Computed values

Compound; Space group; System; Method; Remark; Result
Te3Se5; Pm-3m; -; SevenNet-l3i5 (machine-learned potential); -; bulk modulus 71 GPa
Mg3Cd2ZnSe6; Cm; phosphorus atom occupying a selenium lattice site (site 5 of 6), dopant: P, 8.33%; DFT-PBEsol; -; "lattice constant a 15.45 Å; lattice constant b 4.139 Å; lattice constant c 10.10 Å; mean distance from the doped site to its 4 nearest neighbours 2.489 Å; change in volume per atom -0.714 %"
SiH; P-3m1; two-dimensional (2D) nanosheet, 2-layer slab; r2SCAN+rVV10; -; calculated smallest direct gap 2.543 eV
InGaAs2(0 1 0) surface; Cm; t_film = 4.2 Å; DFT (LDA); -; electron affinity 3.8 eV
eta-Zr4Ru2N; -; neutral interstitial oxygen atom, pure-element reservoirs, 28-atom supercell; DFT-PBEsol; -; formation energy -4.7 eV
Sn4GeC3; P-43m; -; DFT-PBEsol; -; formation energy 0.8 eV/atom
Sn2SSe; Pmc21; two-dimensional (2D) nanosheet, 3-layer slab; DFT (LDA); -; cleavage energy 0.4 J/m2
Si3Ge2Sn; P3m1; neutral tin vacancy, pure-element reservoirs, 24-atom supercell; DFT-PBEsol; -; formation energy 1.6 eV
SnSiC2; P3m1; aluminum atom occupying a tin lattice site (site 1 of 3), 1-in-9 replacement; mBJ; doubtful; "net spin moment of the cell 0.250 μB; largest spin moment on one atom 0.042 μB"
WMoIrCo4Cu; Pm; -; DFT (r2SCAN); -; formation energy 0.1 eV/atom
RbTiPBr2(11-20) surface; P-6m2; t_film = 8.4 Å; DFT-PBEsol; -; electron affinity 4.2 eV
pyrite-type GeO2(0 0 1) surface; -; t_film = 9.5 Å; PBEsol+D3; -; ionization energy 7.6 eV
Sc2ZnPb; P4/mmm; (110) surface, 9.8 Å film; DFT-PBEsol; -; calculated band gap 0.0 eV
Zn5S4Te; I-4m2; -; DFT-PBE; -; "elastic constant C13 51.29 GPa; elastic constant C33 86.50 GPa; elastic constant C44 39.28 GPa"
PdNiGeSi(0 1 0) surface; Pmc21; t_film = 11.8 Å; DFT (LDA); -; work function 4.6 eV
InGaTe2; R-3m; -; PET-MAD-S 1.6 (machine-learned potential); -; formation energy -0.3 eV/atom